Calculations on Al7YN8 (#8) with r2SCAN meta-GGA yield a computed Kane energy at the minimum direct band gap of 0.11 eV.

Calculations on InAlSe3 (P61) with r2SCAN+rVV10 yield a computed Kane energy at the minimum direct band gap of 1.78 eV.

With r2SCAN meta-GGA, we obtain for calcium zirconium borate (#148) a computed Kane energy at the minimum direct band gap of 0.22 eV.

With r2SCAN meta-GGA, we obtain for AuPS4 (#2) a computed Kane energy at the minimum direct band gap of 0.02 eV.

With r2SCAN+U, we obtain for Ba3Mo2O8 (C2) a computed Kane energy at the minimum direct band gap of 0.00 eV, a computed energy of the absorption threshold above the fundamental gap of 0.12 eV, a refractive-index anisotropy at 589 nm of 0.030 and a 589 nm refractive index of 2.19.

With r2SCAN meta-GGA, we obtain for CaHgC2O6 (#148) a computed Kane energy at the minimum direct band gap of 0.05 eV.

With r2SCAN+U, we obtain for V3O7 (C2/c) a computed Kane energy at the minimum direct band gap of 0.00 eV, a computed energy of the absorption threshold above the fundamental gap of 0.69 eV, a refractive-index anisotropy at 589 nm of 0.141 and a 589 nm refractive index of 2.63.

Calculations on Ba2ZnAs2 (Ibam) with r2SCAN meta-GGA yield a computed Kane energy at the minimum direct band gap of 0.98 eV.

With r2SCAN+U, we obtain for V2Mg2CuO8 (#14) a computed Kane energy at the minimum direct band gap of 0.00 eV, a computed energy of the absorption threshold above the fundamental gap of 0.33 eV, a refractive-index anisotropy at 589 nm of 0.173 and a 589 nm refractive index of 2.35.

Calculations on LiMnTiO4 (Imma) (gap: HSE06, wavelength: 589, thickness: 50) with r2SCAN+U yield a computed Kane energy at the minimum direct band gap of 0.00 eV.

With r2SCAN meta-GGA, we obtain for strontium pyroborate (#14) (gap: HSE06, wavelength: 589, thickness: 500) a computed Kane energy at the minimum direct band gap of 0.00 eV.

With r2SCAN meta-GGA, we obtain for cubic sodium tungstate (gap: HSE06, wavelength: 589, thickness: 500) a computed Kane energy at the minimum direct band gap of 1.24 eV.

With r2SCAN+U, we obtain for V10Mg9O24 (#2) a computed Kane energy at the minimum direct band gap of 0.00 eV, a computed energy of the absorption threshold above the fundamental gap of 0.78 eV, a refractive-index anisotropy at 589 nm of 0.486 and a 589 nm refractive index of 1.86.

With r2SCAN meta-GGA, we obtain for Pb2(BO3)Br (P321) a computed Kane energy at the minimum direct band gap of 0.98 eV.

With r2SCAN meta-GGA, we obtain for SnLi2Se3 (#9) a computed Kane energy at the minimum direct band gap of 1.73 eV.

With r2SCAN+rVV10, we obtain for tricalcium aluminate (#139) a computed Kane energy at the minimum direct band gap of 0.00 eV.